Calculated properties

According to PET-MAD-S 1.6 (machine-learned potential), Zn4Ta2O9 (P-3c1) (-0.5% biaxial strain in the (0001) plane) has an elastic strain energy of 0.603 meV per atom and a mean in-plane stress (negative in compression) of -1.795 GPa.